Computed values

Calculations on ZnCdS$_2$ (P3m1) (using the CdZnSe$_2$ cell parameters) with HSE06 hybrid DFT yield a calculated minimum vertical band gap of 1.891 eV.